According to r2SCAN, SrRhPd₂B (P4/mmm, tetragonal) has a Rh 4d orbital occupancy per atom of 8.5, a barycentre of the filled part of the Rh 4d band referenced to the Fermi energy of -2.34 eV, a Pd 4d orbital occupancy per atom of 9.4, a barycentre of the filled part of the Pd 4d band referenced to the Fermi energy of -3.39 eV, a B 2p orbital occupancy per atom of 2.5 and a barycentre of the filled part of the B 2p band referenced to the Fermi energy of -4.30 eV.

According to r²SCAN+rVV10, Ti₃SbS₈ (R3̄m, rhombohedral) has an interband ε2 at 3 eV of 3.9 and an interband ε2 at 5 eV of 7.7.

According to r²SCAN+rVV10, Sn₃Br₅Cl (Cmmm, orthorhombic) has an avg. Bader vol. (Sn) of 23.4 Å3, an avg. Bader vol. (Br) of 40.8 Å3 and an avg. Bader vol. (Cl) of 34.8 Å3.

At the r2SCAN level, Ni₇Rh₂Cu (P1̄, triclinic) shows an atomic volume of 11.4 Å3/atom.

At the r²SCAN+rVV10 level, Y₆CoCl₁₀ (P1̄, triclinic) shows a convex hull distance ΔE_hull of 0.0 meV/atom, an atomisation energy per atom of 4.79 eV atom⁻¹ and a crystal density of 3.47 g cm⁻³.

At the r²SCAN+rVV10 level, C₉H₁₄Br₄ (P1̄, triclinic) shows a Bader partial charge averaged over C sites of 0.02 e, a Bader partial charge averaged over H sites of 0.02 e and a Bader partial charge averaged over Br sites of -0.10 e.

At the r²SCAN+SOC level, C₆H₇N₃O (C2/c, monoclinic) shows a SOC-induced valence-band spin splitting of 0.00 meV, a VB spin-splitting coefficient α of 0.00 eV Å, a conduction-band spin splitting Δc of 0.00 meV and a spin-splitting strength α in the conduction band of 0.00 eV Å.

At the r2SCAN level, Na₂Si₃O₇·H₂O (P2₁/c, monoclinic) shows a second-order elastic constant C46 of 2.9 GPa.